Computed values

InAs (001) covered by Na
functional: r2SCAN meta-GGA
interface energy per unit area: -0.736 J m-2

tetragonal zirconium monotelluride (ZrTe) in I4$_1$md, (102) slab
functional: r2SCAN meta-GGA
surface formation energy: 1.2 J m-2

amorphous La$_{0.6}$Al$_{0.4}$O$_{1.5}$ on top of 4H-SiC
functional: r2SCAN meta-GGA
remark: a learned potential made the glass
density of the dielectric: 5.11 g/cm3
electronic contribution to the insulator's dielectric constant: 3.59

BaAgP (10-10)/tetragonal PbTiO$_3$ (100) heterojunction
functional: r2SCAN+rVV10 with HSE06 band edges
valence band lineup (film measured from the substrate): 2.38 eV
conduction band lineup (film measured from the substrate): 0.258 eV

AlAs (001) covered by Lu
functional: r2SCAN with HSE06 band edges
remark: this method failed a lab check: a barrier's change between two contacts on one III–V crystal; this method failed a lab check: a barrier's change between two nitrides or other such compounds on Si or Ge
n-SBH: 0.330 eV
p-SBH: 1.66 eV

YTaO$_4$ (001)/Nb$_2$O$_5$ (100) heterojunction
functional: r2SCAN+rVV10 with HSE06 band edges
valence band lineup (film measured from the substrate): 0.0495 eV
conduction band lineup (film measured from the substrate): 1.58 eV

amorphous Si$_{0.8}$Sc$_{0.2}$O$_{1.38}$N$_{0.35}$ on top of 4H-SiC
functional: dielectric-dependent PBE0
remark: a learned potential made the glass
calculated insulator band gap: 7.23 eV

I4/mmm In(101) on Pm-3m CsPbCl3(100)
functional: r2SCAN+rVV10
shortest film–substrate distance: 2.86 Å
interface dipole Δ: 0.0331 eV